Computed values

| Crystal | Space group | Case | Functional | Remark | Result |
|---|---|---|---|---|---|
| ZrN | Fm3̄m | Pd interstitial migration | RPBE on r2SCAN geometries | not checked against measurements | Em (3D) 0.71 eV; solution energy at the highest saddle point, relative to bulk Pd 8.59 eV; energy of the true interstitial relative to the lowest-energy configuration, in which it occupies a host site 0.62 eV; Em for the direct interstitial mechanism, solute never residing on a host site 0.13 eV |
| Pd2Si | P-62m | Mo migration by the vacancy mechanism, on Pd's site, paired with a vacancy of Pd | r2SCAN meta-GGA | not checked against measurements; activation energies built on it missed their lab check | activation energy for migration in the [001] direction 1.50 eV; upper limit on the migration energy for diffusion in all three dimensions 1.57 eV; highest transition-state energy among the impurity hops, referenced to the ground-state impurity–vacancy complex 1.41 eV |
| diffusion of the Co self-interstitial along the coincidence interface of B20 CoSi(001) with Ta-terminated WC-type TaN(0001) | - | domain-matched at 8:21 surface unit cells, 0° twist, TaN carrying strains of -0.5% and -1.5% | r2SCAN meta-GGA | this method missed its lab check; an idealized interface; the defect's lowest form includes an antisite, and might come apart; the host has moments that may be an artifact; not relaxed in its magnetic state; r2SCAN probably overstates its magnetism; may not be fully relaxed; the interface was relaxed in a higher electronic state | migration barrier Em, [100] direction 2.07 eV; migration barrier Em, [010] direction 2.07 eV; excess migration barrier over bulk for the easiest direction 0.67 eV; migration barrier in the easiest direction minus the bulk's, plus the segregation energy -2.44 eV |
| cubic Y₂O₃ | - | vacancy-assisted diffusion of substitutional Cl on O sites, path: the lowest for long-range travel, charge +1 | DFT (PBEsol) | a change of spin could lower the barrier; not checked against measurements | E_mig 2.03 eV |
| Ni₃Si | Pm3̄m | Nb interstitial migration | RPBE on r2SCAN geometries | not checked against measurements; a lower, disordered structure isn't counted | Em (3D) 1.73 eV; solution energy at the highest saddle point, relative to bulk Nb 5.29 eV |
| ZrB2 | P6/mmm | Sb migration by the interstitial mechanism | optB86b-vdW on r2SCAN geometries | not checked against measurements | migration barrier within the (001) plane 3.28 eV; upper limit on the migration energy for diffusion in all three dimensions 5.86 eV; energy of the true interstitial relative to the lowest-energy configuration, in which it occupies a host site 3.54 eV; Em for the direct interstitial mechanism, solute never residing on a host site 2.59 eV |
| the W adatom on Si-terminated C11b WSi2(101) | - | ideal cut, lowest-energy termination | RPBE | the same calculation in r2SCAN missed its lab check on pure metals' adatoms; uses lower magnetic states in which it wasn't relaxed; this ideal face wouldn't be stable in equilibrium | hopping barrier along [010] 0.87 eV |
| Ti₂CN | I4₁/amd | Li interstitial migration, chemically ordered alloy | r2SCAN meta-GGA | not checked against measurements | activation energy for migration in the [100] direction 1.49 eV; Em (3D) 1.57 eV; solution energy at the highest saddle point, relative to bulk Li 5.54 eV |
| TaN | P6̄2m | Si interstitial migration | HSE06 on r2SCAN geometries | not checked against measurements; a lower path may be missing; a hybrid on so coarse a k-mesh is unreliable in a metal | activation energy for migration in the [001] direction 3.56 eV |
| Ti₂AlN | P6₃/mmc | vacancy-assisted Sb migration, Al-site substitutional–vacancy pair, vacancy also on the Al site | PBEsol on r2SCAN geometries | not checked against measurements; activation energies built on it missed their lab check | migration barrier within the (001) plane 0.81 eV; highest transition-state energy among the impurity hops, referenced to the ground-state impurity–vacancy complex 0.55 eV |
| transport of a substitutional Ti atom with an accompanying vacancy on the Ru sublattice along the Σ3 (112)[11̄0] symmetric tilt grain boundary of CsCl-prototype RuAl | - | - | RPBE | not checked against measurements; the defect's lowest form includes an antisite, and might come apart | migration barrier Em, [11̄0] direction 2.61 eV; migration barrier Em, [111̄] direction 3.47 eV |
| ScAl | Pm3̄m | migration of the Sc vacancy, self-diffusion | RPBE on r2SCAN geometries | not checked against measurements; the whole cell distorts, so it may depend on the cell's size; an upper bound; activation energies built on it missed their lab check | Em (3D) 1.30 eV |
| RuSi | Pm3̄m | vacancy-assisted Nb migration, Ru-site substitutional–vacancy pair, vacancy also on the Ru site | r2SCAN meta-GGA | not checked against measurements; an upper bound; activation energies built on it missed their lab check | Em (3D) 3.35 eV; highest transition-state energy among the impurity hops, referenced to the ground-state impurity–vacancy complex 2.29 eV |
| NbN | P6̄m2 | Sn interstitial migration | optB86b-vdW on r2SCAN geometries | not checked against measurements | migration barrier within the (001) plane 3.24 eV; upper limit on the migration energy for diffusion in all three dimensions 3.36 eV; solution energy at the highest saddle point, relative to bulk Sn 16.90 eV; energy of the true interstitial relative to the lowest-energy configuration, in which it occupies a host site 0.68 eV; Em for the direct interstitial mechanism, solute never residing on a host site 2.81 eV |
| Mo2C | Pbcn | Be migration by the interstitial mechanism, axes a < c < b | r2SCAN meta-GGA | not checked against measurements | migration barrier within the (010) plane 2.03 eV; Em (3D) 2.17 eV; solution energy at the highest saddle point, relative to bulk Be 3.73 eV |
| zircon-type ZrSiO₄ | - | Au interstitial migration, path: the lowest for long-range travel along one line, charge +1 | r2SCAN meta-GGA | not checked against measurements | E_mig 0.19 eV; activation volume for migration (positive when the barrier increases with pressure) 0.0 Å3; ∂Em/∂ε_biax in the (001) plane, tensile strain positive -18 meV/%; strain derivative of the migration barrier for uniaxial stress along [100] (tensile strain positive) -8 meV/% |